compound  space group  case  functional  surface energy [J/m²]
TlSbO4(100) slab  Cmmm  10.3 Å thin film  GGA-PBEsol  1.59